Simulation summary

hybrid DFT (HSE06) gives ScZrF6 [Fm-3m] a theoretical band gap of 0.7 eV.
DFT (r2SCAN) predicts that CaCd2P2 [P-3m1, #164] has a hole polaron mass of 0.49 m_e.
DFT (r2SCAN) gives the 193Ir Mössbauer spectrum of Sc2Ni3IrGe4 [P-4m2] a quadrupole splitting (Ir) of -0.68 mm/s, a field gradient Vzz (Ir) of -4.41 ×10²¹ V/m² and a field gradient's asymmetry (Ir) of 0.00.
r²SCAN+rVV10 with HSE06 band edges gives a Ru2B3(10-12)/Bi2O3(010) Schottky contact (remark: this method failed a lab check: a barrier's change between two metals on one substrate) an electron barrier of 0.94 eV.
r²SCAN+rVV10 gives Ba6RhO2 [C2/m] a resistivity times mean free path along worst axis of 517 ×10⁻¹⁶ Ω m².
DFT (r2SCAN) predicts that novgorodovaite (Ca2(C2O4)Cl2·2H2O) (300 K) has a heat capacity weighted anharmonic linewidth percent of frequency of 2.3.
DFT (r2SCAN) predicts that the 197Au Mössbauer spectrum of BaAuGe2 [Cmcm] has a quadrupole splitting (Au) of 0.88 mm/s, a field gradient Vzz (Au) of 8.32 ×10²¹ V/m² and a field gradient's asymmetry (Au) of 0.07.
DFT (r2SCAN) gives In3GaO6 [Ia-3] (at 600 K) a cubic forces at classical thermal displacements percent of harmonic of 21, a four phonon percent of heat carrying phonons scattering of 7 and a tunnelling percent of conductivity of 24.
DFT (r2SCAN) gives NiRuRhPt [I-4m2, #119] (remark: The state that began with all its spins parallel has lost its moments, and lies 4.9 meV per spin above this order in r2SCAN, which is far less than parallel spins do in the model. So its spins don't follow the model, and none of these values can be relied on) a mean spins with what they induce (Ni) of 0.68 μB.
GW (G0W0 from HSE06) predicts that CuSi2P3 [Imm2] has a theoretical band gap of 0.5 eV.
r²SCAN+rVV10 predicts that PdTe4 [Pmna, #53] has a universal anisotropy index of 8.5.
DFT (r2SCAN) predicts that Cu4Ag3Au2 [C2/m, #12] has a field gradient Vzz (Au) of 2.87 ×10²¹ V/m², a field gradient's asymmetry (Au) of 0.51, a quadrupole coupling size (Au) of 37.9 MHz and a highest NQR line (Au) of 19.8 MHz.
r²SCAN with HSE06 band edges gives Ti replacing Nb in baddeleyite-type NbON [P2_1/c, #14] (chemical potentials set by the host's decomposition products) a formation energy with Fermi level at valence band top (charge 0) of 2.81 eV and a formation energy with Fermi level at valence band top (charge -1) of 3.40 eV.
DFT (r2SCAN) gives Ca8PtAg2 [C2/m, #12] a field gradient Vzz (Pt) of -3.03 ×10²¹ V/m², a field gradient's asymmetry (Pt) of 0.74 and a field gradient's asymmetry (Ag) of 0.13.
HSE06 with spin–orbit coupling predicts that the AlGaAs (Al fraction 0.625)/In0.25Al0.75As0.375P0.625 heterojunction, (001) orientation, at the in-plane lattice constant of GaAs has an electron barrier from the first layer into the second of -0.222 eV.
DFT (r2SCAN) predicts that CaCuIrO5 [P1, #1] has a rms displacement at 298 K (Ir, a) of 0.064 Å, a rms displacement at 298 K (Ir, b) of 0.067 Å, a rms displacement at 298 K (Ir, c) of 0.060 Å, a rms displacement at 298 K (O, a) of 0.088 Å, a rms displacement at 298 K (O, b) of 0.093 Å and a rms displacement at 298 K (O, c) of 0.096 Å.
r²SCAN with spin–orbit coupling gives MgMnCu4Ga2 [P4/mmm, #123] an orbital moments (spins along c, Mn) of 0.008 μB and an orbital moments (spins along a, Mn) of 0.008 μB.
r²SCAN+rVV10 gives PdSO3 [P21/m] (at 600 K) a median speed (heat carriers along the best direction) of 3.0 km/s and a median lifetime (heat carriers along the best direction) of 2.5 ps.
DFT (r2SCAN) predicts that the 189Os Mössbauer spectrum of Os3Sn7 [Im-3m] has a quadrupole coupling (Os) of -11.39 mm/s, a field gradient Vzz (Os) of -16.0 ×10²¹ V/m² and a field gradient's asymmetry (Os) of 0.00.
r²SCAN with spin–orbit coupling predicts that LaFe4Al [Cmmm, #65] has a magnetic anisotropy constant of 0.23 MJ/m³ and a magnetic anisotropy energy of 0.035 meV per magnetic atom.
r²SCAN+rVV10 predicts that orthorhombic GeS2 [Fdd2] has a rms displacement along one axis at 0 K (Ge) of 0.044 Å and a rms displacement along one axis at 0 K (S) of 0.061 Å.
r²SCAN with spin–orbit coupling gives MnGaNbO6 [P4_2nm, #102] an orbital moments (spins along c, Mn) of -0.015 μB and an orbital moments (spins along a, Mn) of -0.016 μB.
Experiment gives Nb (Im-3m) a = 3.301 Å (cubic). B3LYP predicts that Nb [Im-3m] has a lattice constant a of 3.332 Å.
r²SCAN with spin–orbit coupling gives MnNbSe4 [C2/m] a magnetic anisotropy constant of 0.020 MJ/m³ and a magnetic anisotropy energy of 0.0085 meV per magnetic atom.
G0W0 from HSE06 predicts that sulvanite Cu3VS4 (r2SCAN-optimized structure) has a theoretical least direct gap of 2.40 eV.
r²SCAN+rVV10 gives a film of NbAs(001) on ZrB12(100) (remark: the work of separation and contact potential missed their lab checks) a work of separation of 2.40 J/m² and a contact potential of -0.39 eV.
DFT (r2SCAN) gives ScRhIrZn [Pmmm, #47] a field gradient Vzz (Ir) of -14.9 ×10²¹ V/m², a field gradient's asymmetry (Ir) of 0.22, a quadrupole coupling size (Ir) of 293 MHz and a highest NQR line (Ir) of 148 MHz.
r²SCAN with spin–orbit coupling gives SrFe2P4 [I4/mmm] an orbital moments (spins along [0 0.02 1], Fe) of 0.019 μB and an orbital moments (spins along a, Fe) of 0.006 μB.
r²SCAN with spin–orbit coupling predicts that Fe2Bi3 [R-3c, #167] has an orbital moments (spins along c, Bi) of 0.006 μB and an orbital moments (spins along a, Bi) of 0.009 μB.
r²SCAN with spin–orbit coupling predicts that FeCo2Pt8 [C2/m, #12] has a magnetic anisotropy constant of 1.92 MJ/m³, a magnetic anisotropy energy of 0.63 meV per magnetic atom, a magnetic anisotropy field of 6.4 T, a magnetic hardness parameter of 2.06 and a bound on the energy product of 113 kJ/m³.
DFT (r2SCAN) predicts that Zn4B6O12S [I-43m, #217] (300 K) has a frequency below which heat is carried in 100 nm grains (50%) of 99 cm-1 and a frequency below which heat is carried in 100 nm grains (90%) of 560 cm-1.
DFT (r2SCAN) predicts that La5PtZn2 [Pbam, #55] has a field gradient Vzz (Pt) of 36.1 ×10²¹ V/m² and a field gradient's asymmetry (Pt) of 0.19.